Computed values

We ran SevenNet-l3i5+D3(BJ) (machine-learned potential) on neutral fluorine at an interstitial site (F_{i}) in alpha-quartz GeO2 (27-atom cell, Ge-rich) and found that its formation energy is 0.12 eV.

We ran DFT-PBEsol on neutral boron at an interstitial site (B_{i}) in hexagonal WMo3N4 (space group P-6m2) (32-atom cell, from the pure elements) and found that its formation energy is 4.84 eV.

When a neutral Sn-on-Mn antisite in ilmenite-type MnSnO3 (space group R-3) (40-atom cell, from the pure elements) is calculated with vdW-DF-C09 (remark: doubtful: it includes the strain energy of another functional's geometry), the formation energy is 0.91 eV.

We ran r²SCAN+D3(BJ) on a neutral native phosphorus interstitial (P_{i}) in orthorhombic GaAl5P6 (space group C222) (24-atom cell, from the pure elements) (remark: doubtful: it includes the strain energy of another functional's geometry) and found that its formation energy is 3.39 eV.

We ran PET-MAD-S 1.6+D3(BJ) (machine-learned potential) on neutral hydrogen at an interstitial site (H_{i}) in cubic Hf3N4 (space group Fd-3m) (28-atom cell, N-rich) and found that its formation energy is 1.28 eV.

When a neutral Ge vacancy in GeSi3C4 (space group P3m1) (32-atom cell, from the pure elements) is calculated with MACE-MPA-0 (machine-learned potential), the formation energy is 4.88 eV.

When neutral tin on the silicon site (Sn_{Si}) (next to 3 C) in monoclinic Sn2Si3C4Ge (space group Cm) (30-atom cell, from the pure elements) is calculated with DFT-PBEsol, the formation energy is 0.32 eV.

We ran DFT (LDA) on neutral magnesium on the zinc site (Mg_{Zn}) in trigonal MgCdZnS3 (space group P3m1) (24-atom cell, from the pure elements) (remark: doubtful: it includes the strain energy of another functional's geometry) and found that its formation energy is -1.17 eV.

When neutral silicon on the germanium site (Si_{Ge}) in monoclinic RuNiGeSi (space group P21) (32-atom cell, from the pure elements) is calculated with DFT-r2SCAN, the formation energy is -0.71 eV.

We ran SevenNet-0+D3(BJ) (machine-learned potential) on a neutral sulfur-site vacancy (V_{S}) in demicheleite-(Br) (BiSBr) (space group Pnma) (24-atom cell, from the pure elements) and found that its formation energy is 1.72 eV.

We ran DFT-PBEsol on a neutral oxygen-site vacancy (V_{O}) (next to 2 Si and 1 Zn) in rhombohedral MgZnSi2O6 (space group R3) (40-atom cell, from the pure elements) and found that its formation energy is 5.53 eV.

We ran optB88-vdW on a neutral oxygen-site vacancy (V_{O}) (next to 2 Al and 2 Y) in rhombohedral YAlO3 (space group R32) (40-atom cell, from the pure elements) (remark: doubtful: it includes the strain energy of another functional's geometry) and found that its formation energy is 7.03 eV.